BaSr<sub>5</sub>Si<sub>2</sub>O<sub>10</sub> (Fmm2) by HISS+SOC => calculated minimum direct band gap 6.082 eV
Sr<sub>2</sub>PtZnN (P4/mmm) by MACE-MPA-0 (machine-learned potential) => bulk modulus B<sub>0</sub> 48 GPa
Ti6SeO5 (P-62m), +1% biaxial strain in the (10-10) plane by DFT (r2SCAN) => strain-induced change in total energy 2.904 meV/atom, average of the two in-plane principal stresses (tension taken as positive) 4.264 GPa
GaAl<sub>6</sub>As<sub>5</sub>P<sub>2</sub> (R3m) by SCAN+rVV10 => electron band mass 0.33 mₑ
SrCaZrPbO6 (R3), -1.6% uniaxial strain along [1-100] by DFT (PBEsol) => lowest zone-centre optic mode frequency (negative when imaginary) 108.8 1/cm, one-third of the trace of the high-frequency dielectric tensor 5.038, long-wavelength index of refraction (isotropic average) 2.244
ZrInSi<sub>2</sub> (P4/mmm) by DFT (PBEsol) => formation energy per atom -0.18 eV atom⁻¹
NdCoSi<sub>3</sub> (I4mm) by DFT (PBEsol) (remark: without LO-TO splitting) => highest-frequency Γ mode without LO–TO splitting 406 1/cm
MgB2C2 (Pnnm) by hybrid DFT (HSE06) => calculated minimum direct band gap 2.618 eV
SrPt<sub>2</sub>ZnGa (I-4m2) by DFT (r2SCAN) => calculated bandgap 0.00 eV
chalcopyrite zinc germanium diphosphide (I-42d), -1% equibiaxial strain in (110) by hybrid DFT (HSE06) => calculated bandgap 1.90 eV; vs expt.: unstrained ZnGeP2 (chalcopyrite, I-42d): band gap = 2.2 eV (298 K)
TiNb<sub>2</sub>Mo<sub>3</sub> (P4/mmm) by DFT (r2SCAN) => average DOS within approximately ±0.2 eV of the Fermi level 1.090 states/eV per atom, orientationally averaged unscreened plasma frequency 7.263 eV, free-carrier plasma energy in the ab plane 7.515 eV, c-axis Drude plasma frequency 6.730 eV, bulk resistivity × MFP, directional mean 5.736 10⁻¹⁶ Ω m², in-plane ρλ product 5.324 10⁻¹⁶ Ω m²
V<sub>4</sub>GaC<sub>2</sub>As (P-6m2) by DFT (r2SCAN) => unit cell dimension a 3.015 Å, length of lattice vector c 11.99 Å, calculated density 6.552 g/cm^3, average nearest-neighbor distance 2.177 Å
LiNa<sub>2</sub>CuO<sub>2</sub> (I4/mmm) by DFT (r2SCAN) (remark: doubtful: two programs disagree under PBEsol) => electron band mass 2.68 mₑ
L10 IrMn (P4/mmm), +3.6% shear deformation between [110] and [001] by DFT (r2SCAN) => calculated bandgap 0.00 eV
Cs<sub>2</sub>HgPbSe<sub>4</sub> (I-4) by DD-r2SCANH => calculated bandgap 1.45 eV
tin(IV) oxide (SnO<sub>2</sub>) (Pbca), +1% equibiaxial strain in (001) by DFT (PBEsol) => lowest zone-centre optic mode frequency (negative when imaginary) 81.83 1/cm